Computed values

Mg₃S₅SeZn₃ in P3m1, -2.25% uniaxial strain along [11-20]
functional: LAK
mean electron mass: 0.26 m_e

O₈Si₂SnTi in P3, at 4 GPa
functional: LAK
mean electron mass: 1.10 m_e

CuNa₃O₃ in P4₂/mnm, -1.5% biaxial strain in the (110) plane
functional: DFT-PBEsol
remark: doubtful
mean electron mass: 2.67 m_e

Ga₃In₂N₉Sc₃Y in P31m, -1% uniaxial strain along [1-100]
functional: DFT-PBEsol
remark: doubtful
mean electron mass: 0.55 m_e

CsF₄LiZn in P4/mmm, at 6 GPa
functional: DFT-PBE
mean electron mass: 0.54 m_e

As₂LuPZn₃ in P6̄m2, +1% uniaxial strain along [0001]
functional: rev-vdW-DF2
mean electron mass: 0.07 m_e

Sr3SO6 in Cmcm, at 2 GPa
functional: DFT (LDA)
mean electron mass: 0.52 m_e

NbO₈TaY₂ in Pnc2
functional: DFT (LDA)
mean electron mass: 1.06 m_e